Computed values

Task: estimate the r²SCAN result for NiPtGe<sub>2</sub>Si<sub>2</sub> (R-3m).
Answer: unit cell dimension a 4.059 Å, cell parameter along the c axis 19.80 Å, volumetric mass density 8.027 g/cm3, avg. NN distance r<sub>NN</sub> 2.442 Å, d<sub>min</sub>(Si–first shell) 2.411 Å and distance from silicon to the furthest atom in its first coordination sphere 2.506 Å

Task: estimate the HSE06 result for KBiTi2O6 (P4mm) (remark: doubtful: it relaxed to a cell whose proportions differ from the given one's by over 8%).
Answer: average volume per atom 13 Å3/atom

Q: What does SevenNet-0 (machine-learned potential) give for LaZn<sub>3</sub>Ca<sub>2</sub> (P4/mmm)?
A: The E<sub>form</sub> is -0.3 eV per atom.

Task: estimate the GGA-PBEsol result for AlSr<sub>2</sub>O<sub>4</sub> (I4/mmm).
Answer: C<sub>44</sub> 54.62 GPa, Poisson's ratio (Hill) 0.288, longitudinal sound speed in the polycrystalline material 6.370 km/s, transverse acoustic velocity v<sub>T</sub> in polycrystalline form 3.475 km/s and Debye characteristic temperature from elastic data 495.4 K

Q: What does PET-OMat-S (machine-learned potential) give for SnFeMn<sub>2</sub> (F-43m)?
A: The average volume per atom is 14 Å3/atom.

Task: estimate the HSE06 result for Al6WO12 (R-3).
Answer: calculated minimum direct band gap 4.709 eV and hole effective mass (harmonic mean over directions) 0.979 m_e

Q: What does GGA-PBEsol give for ordered AlP<sub>0.6</sub>As<sub>0.4</sub> (I-4m2)?
A: The hole effective mass (harmonic mean over directions) is 0.315 m_e, the Hill shear modulus is 43.18 GPa, the aggregate Young's modulus Y (VRH) is 110.0 GPa, the C<sub>11</sub> is 147.4 GPa and the C<sub>12</sub> is 34.25 GPa.

Q: What does OFR2 give for ZrAg<sub>2</sub>P<sub>2</sub> (P-3m1)?
A: The near-Fermi-level density of states (DOS, window half-width ≈ 0.2 eV) is 0.103 states/eV per atom.